DFT results

HSE06 hybrid DFT predicts that Ni2CuSn in Fm-3m has a net moment of 0.00 μB per atom.

r2SCAN meta-GGA gives Zr2MoAl3 in P4/mmm a net moment of 0.00 μB per atom.

r2SCAN meta-GGA gives Ga(OH)F2 in Pnma a net moment of 0.00 μB per atom.

r2SCAN meta-GGA predicts that EuNi2As2 in P4/nmm has a net moment of 0.00 μB per atom.

r2SCAN meta-GGA predicts that Ti11SnO24 in P-31m has a net moment of 0.00 μB per atom.

r2SCAN meta-GGA gives MgBe3TeSe3 in Pmn21 a net moment of 0.00 μB per atom.

r2SCAN meta-GGA predicts that IrAlGe in F-43m has a net moment of 0.00 μB per atom.

r²SCAN+U predicts that Hf2TiO6 in P21/c has a net moment of 0.00 μB per atom.

r²SCAN+rVV10 predicts that La3GeTe2 in C2/m has a net moment of 0.00 μB per atom.

r2SCAN meta-GGA predicts that CaNiGe in P21/c has a net moment of 0.00 μB per atom.

LAK gives Sr18Zn35Si3P34 in P3m1 a net moment of 0.00 μB per atom.

r2SCAN meta-GGA gives Fe3Ni2Al5 in R-3m a net moment of 0.00 μB per atom.